Simulation summary

We ran optB88-vdW//r²SCAN+rVV10 on the reaction C3H9OSi* + H* → C3H10OSi at a full inhibitor layer of (dimethylamino)trimethylsilane (bound by SiMe3(NMe2) + H* → SiC3H9* + C2H7N; 2.5 per nm²) on amorphous Si2N2O with 1.7 NH2, 3.4 OH and 3.4 NH per nm² (1.18 nm² cell) (remark: r2SCAN+rVV10 missed its lab check on layers' densities and losses; its edge-sharing tetrahedra may be unusually reactive; one patch of a glass that a learned potential made; the slab has a lower form) and found that its reaction energy with products at infinite separation is 3.94 eV.
We ran rev-vdW-DF2//r²SCAN+rVV10 on the reaction C5HF6O2* + H2 → Hhfac + H* at a full inhibitor layer of hexafluoroacetylacetone (enol) (bound by Hhfac + OH* → C5HO2F6* + H2O; 2.7 per nm²) on amorphous Al₂O₃ film surface with an areal OH density of 7.2/nm² (1.11 nm² supercell) (remark: r2SCAN+rVV10 missed its lab check on layers' densities and losses; one patch of a glass that a learned potential made; the slab has a lower form) and found that its transition-state energy referenced to the reactants at infinite separation is 1.66 eV, its max ΔE‡ from a minimum on the path is 1.52 eV, its reaction energy with the products still adsorbed, referenced to the separated reactants is 1.61 eV, its overall energy change of reaction from isolated reactants to isolated products is 1.93 eV and its byproduct desorption energy, E_des is 0.32 eV.
We ran r²SCAN on r²SCAN+rVV10 geometries on a free-standing (100) film of 4 cation layers cut from polar orthorhombic (Pca21) ZrO2 (polar axis c, with 2 H2O taken up on each face per 26 Å² cell) (remark: not checked against measurements) and found that its total energy referenced to the bulk monoclinic (P21/c) crystal and isolated H₂O molecules at T = 0 K is -3.6 meV per cation and its polymorph energy of the bulk from which the slab was cut, measured from the monoclinic (P21/c) bulk is 50.0 meV per cation.
When the Σ5 (310)[001] symmetric tilt grain boundary in CsCl-type IrAl is calculated with LAK + Landauer transport (remark: the same calculation in r2SCAN missed its lab check on pure metals' clean boundaries), the resistance-area product is 6.54 fΩ m², the mean reflection coefficient for electrons is 65.1 % and the ballistic Landauer conductance per unit area is 0.09942 ×10¹⁵ S/m².
We ran DFT-LDA on HfO₂ (polar orthorhombic Pca2₁) doped with Pb on 3.12% of the cation sublattice and charge-balanced by vacancies on 1.56% of O sites (fully relaxed, single Hf₃₁PbO₆₃ SQS) (remark: not checked against measurements) and found that its direction-averaged optical permittivity is 5.24.
We ran HSE06 hybrid DFT on an O vacancy with added N near the interface of amorphous Al2O3 on amorphous InGaZnO4 (1.2 Å into the amorphous Al2O3 from interface 1) (remark: one site in one model; a metastable level; includes a wider rearrangement of the stack; an unsure charge correction; this method missed its lab check) and found that its (+4/+3) charge transition level above the VBM of amorphous InGaZnO₄ is 1.47 eV.
When wz-GaN with a cation-site Dy concentration of 8.33% (fully relaxed, single Ga₄₄Dy₄N₄₈ SQS) is calculated with HSE06 on r²SCAN+rVV10 geometries (remark: this method missed its lab check; 4f levels left out), the calculated energy band gap (counting any defect levels) is 3.2 eV.
We ran one-shot HSE06 on r²SCAN+rVV10 orbitals and geometries on an unsupported (111) nanosheet of 5 cation layers taken from the cubic P4̄3m polymorph of HfO₂ (at +1.5% biaxial strain, bare, held to its symmetry) (remark: not checked against measurements; keeps its phase only while its symmetry is held; the k-mesh can miss a band edge) and found that its depth of the bulk conduction band minimum below the vacuum level of the positive polar face is 2.24 eV and its EA (bulk band edge, negative polar face) is 2.19 eV.
We ran scalar-relativistic r²SCAN on an isolated neutral Nb–Ta atom pair (lowest-energy electronic solution found, classical scattering integral over the repulsive part of the pair potential, Ta impact on Nb at rest, energy as E_lab) (remark: not checked against measurements) and found that its −(1/N)(dE/dx)_n at E = 295 eV is 616 eV Å², its −(1/N)(dE/dx)_n at E = 884 eV is 1250 eV Å², its −(1/N)(dE/dx)_n at E = 2948 eV is 2470 eV Å² and its −(1/N)(dE/dx)_n at E = 8843 eV is 4150 eV Å².
We ran r²SCAN ΔSCF on r²SCAN+rVV10 geometries on an O atom (in C3H6O; bonded to C, and to Si of the surface) of reacted acetone (inserted into a surface Si-O bond) on dehydrated a-SiO₂ (strained, exposed Si sites, 1.4 free OH nm⁻²) (surface coverage 0.69 nm⁻²) (remark: its lab check passed, but had no case like this; one small patch, and a learned potential made the glass; the surface is metastable, as it has a lower form; other products may be lower) and found that its O 1s binding energy (referenced to the vacuum level of the adsorbate-free surface, calibrated to one measured line) is 537.93 eV, its ΔEB(O 1s) relative to the substrate line is -0.24 eV, its initial-state term of ΔEB(O 1s) relative to the substrate line is 0.04 eV and its final-state contribution to the O 1s core-level shift relative to the substrate peak is -0.28 eV.
When RuAl (space group Pm-3m) (in shear on (110) along [1-11], other stresses relaxed) is calculated with r2SCAN meta-GGA (remark: past the first instability in r2SCAN), the minimum phonon frequency over q-points commensurate with a small supercell at a shear strain of 21% (excluding acoustic modes at Γ, imaginary given as negative) is -2.17 THz and the minimum phonon frequency over q-points commensurate with a small supercell at a shear strain of 24.5% (excluding acoustic modes at Γ, imaginary given as negative) is -3.61 THz.
When gaseous LaCl2(NiPr2) is calculated with PBE0-D3(BJ), the molecular dipole moment is 4.57 D, the HOMO eigenvalue is -6.41 eV, the calculated E_gap (HOMO-LUMO) is 4.73 eV, the ZPE is 511.8 kJ mol⁻¹, the molar entropy under standard conditions of pressure, 298 K is 524 J/(mol K) and the wavenumber of the strongest IR-active mode in the harmonic approximation is 1215 cm^-1.
When a single B adatom on Co(0001) is calculated with r²SCAN+rVV10 (remark: this method missed its lab check on barriers), the lowest-barrier direction's hop activation energy is 0.159 eV.
We ran scalar-relativistic r²SCAN on an isolated neutral Si–Br atom pair (lowest electronic state found, relative to the separated-atom limit) (remark: not checked against measurements) and found that its interaction potential at an internuclear distance of 0.2 Å is 9269.9 eV, its interaction potential at an internuclear distance of 0.25 Å is 5774.3 eV, its interaction potential at an internuclear distance of 0.3 Å is 3750.7 eV, its interaction potential at an internuclear distance of 0.35 Å is 2549.7 eV, its interaction potential at an internuclear distance of 0.4 Å is 1811.0 eV and its interaction potential at an internuclear distance of 0.45 Å is 1335.7 eV.
We ran RPBE on r²SCAN+rVV10 geometries on isolated iron atom on a free-standing hexagonal BN monolayer with a quadruple vacancy, formed by removing one B atom and the three atoms bonded to it (remark: the same calculation in r2SCAN+rVV10 missed its lab check) and found that its binding energy at the most stable site, relative to the free atom (positive = bound) is 2.12 eV and its energy of the lowest-energy site referenced to the adatom on the pristine sheet is -2.27 eV.
When an ordered monolayer of the carboxylic acid C12H24O2 (R-COOH → RCOO* + ½ H2, R = undecyl) on bare W(110) substrate (coverage 3.54 molecules nm⁻², 1 per surface cell) is calculated with rev-vdW-DF2 (remark: this kind of calculation missed its lab check; a carboxylate has bent over, and binds through its carbon too), the monolayer thickness d between the uppermost atoms of the uncoated substrate and of the molecules, neglecting H is 10.9 Å.
When N on O's site in amorphous In-Ga-Zn oxide (In:Ga:Zn = 4:1:1) (at an O site originally bonded to In at 2.14 Å, In at 2.18 Å, In at 2.24 Å, In at 2.40 Å) is calculated with HSE06 hybrid DFT (remark: a learned potential made the glass; not checked against measurements, and a related check on crystals missed; one site in one model), the reaction energy for filling the oxygen vacancy with ½N₂ (charge state 0 → -1, Fermi level at the CBM, negative if favorable) is 0.87 eV and the reaction energy for filling the oxygen vacancy with ½N₂ (charge state +2 → -1, Fermi level at the CBM, negative if favorable) is 0.48 eV.
When the reaction Mo(C6H6)2(g) + 9 CH3OH(g) → Mo(s) + 9 CO(g) + 12 CH4(g) is calculated with ωB97M(2) with measured sublimation enthalpies (remark: the same calculation in ωB97M-V missed its lab check), the ΔH(298 K) of reaction is -4.01 eV.
When Ti(HBr)(NH)* formation from Ti(NH₂)Br* on N/Ti-terminated TiN(100) is calculated with RPBE//rev-vdW-DF2, the activation barrier relative to the adsorbed reactant is 2.97 eV.
We ran PBEsol on r²SCAN+rVV10 geometries on Si_Al at the 180° domain wall parallel to (101̄0) in hexagonal wurtzite AlN (IDB* zigzag inversion boundary, net charge +1 on the defect, defect density on the wall 1 per 93 Å²) (remark: not checked against measurements; uncorrected for its images' field, which can attract the wall) and found that its energy of attraction between the defect and the domain wall (negative if they repel) is 0.091 eV and its absolute value of the defect energy difference between the two domains is 0.000 eV.
We ran r²SCAN+rVV10 on AlN(0001) with 1.0 × 10¹⁴ HF/cm² adsorbed on an initial termination of 75% Al–NH₂ and 25% Al–NH₃ (1.00 nm² surface cell) (remark: the polar slab has an unscreened field) and found that its mean Bader charge before modification of surface Al bonded to 1 F of the added atoms is 2.50 e, its ⟨q_Bader⟩ after modification, surface Al coordinated by 1 added F is 2.53 e, its pre-modification average Al–N back-bond distance (bonds that remain unbroken) at surface Al sites that bind 1 added F is 1.874 Å and its mean d(Al–N) of intact back bonds, post-modification, surface Al with 1 added F is 1.881 Å.
When the reaction B-N + H2 → B-H + H-N of one molecule with one B-N bond in amorphous sp²-bonded BN (at one 1.46 Å bond picked as typical, with the attacked B bonded to 3 N, and the leaving N to 3 B at angles of 119° and 129° to the bond) is calculated with r²SCAN+rVV10 (remark: the glass is a bond-switching model), the change in zero-point energy on forming the prereaction complex from the gas-phase molecule and the empty glass is 0.03 eV.
When the reaction Ga* + 3 F* + 2 SiI4(g) → Ga vacancy + GaFI2(g) + 2 SiFI3(g) at a top Ga atom (originally bonded to 5 F) on fivefold site of GaF₃(011̄2) (2.01 nm² surface cell) is calculated with HSE06-D3(BJ)//r²SCAN+rVV10 (remark: r2SCAN+rVV10 missed its lab check on which materials etch), the overall reaction energy per atom removed is 2.09 eV.
When a •N=Si2 center near the Si₃N₄ interface with polar Al₀.₂₅Ga₀.₇₅N surfaces (2.4 Å into the amorphous Si3N4 from interface 2, the N face, (000-1), of Al0.25Ga0.75N against Si3N4, total charge 0, reaction: N• + H2 → N-H + H) is calculated with RPBE (remark: one path at one site in one model; an end point may not be fully relaxed; not checked against measurements), the ETS − EIS is 0.88 eV.